DFT results

At the r2SCAN meta-GGA level, the MgWRu2 (111) surface in #225 (outermost layer a half layer of Mg, subsurface Ru) shows a surface energy of 2.97 J/m2.
According to r2SCAN meta-GGA, the alpha-Gd2NCl3 (110) surface (outermost layer a half layer of Cl, subsurface Cl, pattern: 2 of 2 that end so) has a surface energy of 0.36 J/m2.